Within WC, a sheet of Bi4Sb4Se7STe4 (remark: doubtful: it includes the strain energy of another functional's geometry) is found to have an energy of mixing from BiSbSe2Te and BiSbS2Te as such sheets of 0.588 meV/atom.